First-principles data

Calculations on Y₆IrO₁₂ [R3̄] with r2SCAN yield an EFG Vzz (Y) of -13.1 ×10²¹ V/m² and an EFG asymmetry parameter η at the Y site of 0.36.
Calculations on CuFeF₆ [Fm3̄m] with r2SCAN+U yield a Cu 3d orbital occupancy per atom of 8.6, a centre of gravity of the occupied Cu 3d states with respect to the top of the valence band of -4.61 eV, a Fe 3d orbital occupancy per atom of 5.5, a centre of gravity of the occupied Fe 3d states with respect to the top of the valence band of -4.88 eV, a F 2p orbital occupancy per atom of 5.7 and a centre of gravity of the occupied F 2p states with respect to the top of the valence band of -1.94 eV.
Calculations on Bi2Se3 [P-3m1] with r2SCAN+rVV10 yield a ratio of bulk to shear moduli (K/G) of 2.05, a longitudinal sound velocity vL of 2.73 km s⁻¹, a shear wave velocity of 1.48 km s⁻¹, an average acoustic velocity of 1.66 km s⁻¹, a Debye temperature TD of 159 K and a κ_min of 0.33 W/m·K. Experiment gives Bi2Se3 (R-3m) a Debye temperature of 182 K (0 K).
With r2SCAN, we obtain for NbAuAl [P6̄m2] an EFG Vzz (Nb) of -16.2 ×10²¹ V/m², an EFG asymmetry parameter η at the Nb site of 0.00, a magnitude of e²qQ/h at the Nb site of 125 MHz, a highest ν_NQR(Nb) of 20.9 MHz, an EFG Vzz (Al) of 2.14 ×10²¹ V/m² and an EFG asymmetry parameter η at the Al site of 0.00.
With r2SCAN, we obtain for KHfS₂F [P2₁/m] a ⟨V_Bader⟩(K) of 20.6 Å³, a ⟨V_Bader⟩(Hf) of 11.8 Å³, a ⟨V_Bader⟩(S) of 32.2 Å³ and a ⟨V_Bader⟩(F) of 16.8 Å³.
Calculations on CuGeSe₃ [C2/m] with r2SCAN+rVV10 yield a C_abs/V of a small sphere in water (400–700 nm) of 14 μm²/μm³ and a C_abs/V of a small sphere in water (700–1350 nm) of 5.3 μm²/μm³.
Calculations on Ni13Al4Sb2Si2O28 [C2/m] with r2SCAN+U yield a Ni-site μ_spin magnitude (incl. SOC) of 1.69 μ_B and a total spin moment M_spin with spin–orbit coupling (SOC) of 13.99 μB per formula unit.
With r2SCAN, we obtain for CaPtAg [Imma] a 44 component of the elastic stiffness tensor in Voigt notation of 52.9 GPa, a 55 component of the elastic stiffness tensor in Voigt notation of 50.8 GPa and a 66 component of the elastic stiffness tensor in Voigt notation of 29.1 GPa.
With r2SCAN, we obtain for FePt₆Al [P4/mmm] an atomic volume of 15 Å³ per atom.
Calculations on C12H10Cl2N4Zn [C2/c] with r2SCAN+rVV10 yield an energy above the convex hull of 210 meV/atom, an atomisation energy per atom of 4.96 eV/atom and a density of 1.76 g/cm^3.
With r2SCAN, we obtain for MnPt5Zn4 [P4/mmm] a PDOS(EF) of manganese 3d orbitals per eV per atom of Mn of 0.21, a PDOS(EF) of platinum 5d orbitals per eV per atom of Pt of 0.18 and a PDOS(EF) of zinc 3d orbitals per eV per atom of Zn of 0.009.
With r2SCAN, we obtain for Ba₂IrZn₂ [C2/m] a density of states at the Fermi level with spin-orbit coupling of 0.53 per eV per atom.